Within PBEsol ΔSCF on r2SCAN+rVV10 geometries, a surface Ru atom (bonded to 6 Al and 4 Ru, and to N of the adsorbate; 0.2 Å above the adsorbate-free surface's top heavy atom) beside reacted SiH(NMe2)3 (split into C6H18N3Si (on Ru) and H (on Ru)) on bare RuAl(110) (coverage 1.00 per nm²) (remark: its lab check passed, but had no case like this; other products may be lower) is found to have a Ru 3d5/2 relative binding energy (substrate line set to zero) of 0.23 eV.